First-principles data

1. Ge-I, Sb-vacancy complex (Sb_Ge–V_Ge), at the measured lattice, charge 0, spin 1/2, about Cs symmetry, nucleus: Ge with 3 Ge at 2.45 Å and 1 Sb at 2.66 Å, 6.06 Å from the atom with the most spin: PBEsol on HSE06 geometries (remark: another electronic state than HSE06's; the isotropic part lacks core polarization) isotropic ⁷³Ge hyperfine coupling a -0.07 MHz, axial ⁷³Ge hyperfine coupling b (A∥ = a + 2b) 0.21 MHz
2. α-quartz GeO2 [P3_121], Hf-Si pair (Hf_Ge–Si_Ge), charge +1, spin 1/2, about C1 symmetry, nucleus: Ge with 4 O at 1.73 to 1.74 Å, 4.4 Å from the atom with the most spin: DD-PBE0 on HSE06 geometries (remark: HSE06, which gave the structure, may spread the hole too far; the isotropic part lacks core polarization) isotropic ⁷³Ge hyperfine coupling a 0.97 MHz, axial ⁷³Ge hyperfine coupling b (A∥ = a + 2b) -0.03 MHz
3. zinc-blende Si0.5Ge0.5 [F-43m], interstitial vanadium, an ordered alloy, charge +2, spin 3/2, about Td symmetry, nucleus: Ge with 4 Si at 2.40 to 2.46 Å and 1 V at 2.82 Å, 2.82 Å from the atom with the most spin, mean of 6 alike: DD-PBE0 on HSE06 geometries (remark: the isotropic part lacks core polarization) isotropic ⁷³Ge hyperfine coupling a -0.05 MHz, axial ⁷³Ge hyperfine coupling b (A∥ = a + 2b) -1.38 MHz
4. sapphire (Al2O3), Ge-Ge pair (Ge_Al–Ge_Al), charge -1, spin 1/2, about C1 symmetry, nucleus: Ge with 6 O at 2.05 to 2.31 Å, part of the defect, 3.43 Å from the atom with the most spin: r2SCAN on HSE06 geometries (remark: this charge is never the stable one; the isotropic part lacks core polarization) isotropic ⁷³Ge hyperfine coupling a -6.41 MHz, axial ⁷³Ge hyperfine coupling b (A∥ = a + 2b) -0.08 MHz